| formula | space group | system | theory | remark | result | experiment |
|---|---|---|---|---|---|---|
| lithium aluminum disulfide | Pna21 | - | r2SCAN | - | static ε_r 6.5 | - |
| Ca3N2H4 | R-3m | - | r²SCAN+rVV10 | - | m_h* along the heaviest direction 1.15 m_e; energy separation to the next band at the valence band maximum 0.41 eV; minimum interband spacing to the next-higher band over near-edge electron states 1.92 eV; closest approach in energy of the top valence band to the next lower band around the VBM 0.27 eV; electron DOS effective mass m*_DOS (limited) 3.30 m_e | - |
| LaK2BrF4 | P4/mmm | - | PBEsol | - | ΔE_f -3.23 eV atom⁻¹ | - |
| AlLiSi2N4 | Cmc21 | - | r2SCAN | - | mean atomic volume 9.6 A^3/atom | - |
| Cu3YSr2O7 | Pmmm | - | r2SCAN | - | spin polarization of the current (negative for minority spin) 0.0 %; lowest Drude plasma frequency in any crystal direction 0.67 eV; ω_p (maximum over directions) 3.49 eV; ρλ 34.7 10⁻¹⁶ Ω m²; (ρλ)_min (best transport axis) 17.5 10⁻¹⁶ Ω m²; ρ × λ (worst-case axis) 297.9 10⁻¹⁶ Ω m² | - |
| InCdCl3 | Pnma | - | HSE06+D3 | - | calculated direct band gap 3.58 eV; density ρ 3.91 g/cm^3; energy relative to competing phases -24 meV per atom | - |
| NaAlSi2O6 | P43212 | - | r2SCAN | - | static ε_r 6.3 | NaAlSi2O6 (jadeite, C2/c): static permittivity = 10 (298 K) |
| SiTeO4 | Pnma | - | HSE06 | - | calculated direct band gap 5.11 eV; calculated energy gap including spin-orbit interaction 4.98 eV; density ρ 3.95 g/cm^3; energy relative to competing phases 87 meV per atom | - |
| RbSc5Te8 | C2/m | - | r²SCAN+rVV10 | - | net magnetic moment μ 0.00 μ_B/atom | - |
| Mo7La7O30 | R-3 | - | r²SCAN+U | the magnetic order is undecided | net magnetic moment μ 0.07 μ_B/atom | - |
| Au2SrNa | Fm-3m | wavelength: 633, thickness: 10 | PBEsol, from the optical spectrum | - | conduction-electron plasma energy 4.91 eV | - |
| Ru7Sc4Ge6 | Im-3m | - | r2SCAN | - | calculated energy band gap 0.00 eV | - |
| AuPt2BaGe | P4mm | - | r2SCAN | - | mean atomic volume 21.2 A^3/atom | - |
| AcRbSiSe4 | P21/m | - | r²SCAN+rVV10 | - | density ρ 5.07 g/cm^3; energy relative to competing phases -54 meV per atom; energy of cohesion 4.43 eV atom⁻¹ | - |
| yttrium oxide | Pbcn | - | r2SCAN | - | bulk modulus K 157 GPa | Y2O3 (Ia-3): bulk modulus = 143 GPa |
| LaPbNaCl6 | P3 | - | r²SCAN+rVV10 | - | net magnetic moment μ 0.00 μ_B/atom | - |
| Ga4SbAs2P | I-42m | - | DD-RSH-CAM with spin-orbit coupling | - | calculated minimum direct energy gap less the fundamental gap with the dielectric-dependent range-separated hybrid DD-RSH-CAM 0.00 eV | - |
| In2Na16S7 | I4/mmm | - | r²SCAN+rVV10 | - | ΔE_f -1.07 eV atom⁻¹ | - |
| BeMn3LuSi | P-6m2 | - | r2SCAN | - | density ρ 6.99 g/cm^3; energy of cohesion 4.03 eV atom⁻¹; DOS at the Fermi level 0.438 per eV per atom | - |
| LiCrF6 | R-3 | - | r²SCAN+U | - | mean atomic volume 11.6 A^3/atom | - |
| BiHg3Sr | P1 | spin-paired calculation | r2SCAN | - | mean atomic volume 29.8 A^3/atom | - |
| antiperovskite Li3HSe | - | - | G0W0 with the Bethe-Salpeter equation (from r²SCAN) | estimated for the indirect exciton, with the direct one at 5.52 eV | calculated optical gap E_opt from G_0W_0 plus the Bethe-Salpeter equation 4.96 eV | - |
| lithium thiophosphate | I-42m | - | r2SCAN | - | density ρ 1.91 g/cm^3; energy relative to competing phases 10 meV per atom; energy of cohesion 3.56 eV atom⁻¹ | - |
| LiAgGe2Te3 | R3m | - | r²SCAN+rVV10 | without LO-TO splitting | highest phonon wavenumber at q = 0 (without LO–TO splitting) 300 cm^-1 | - |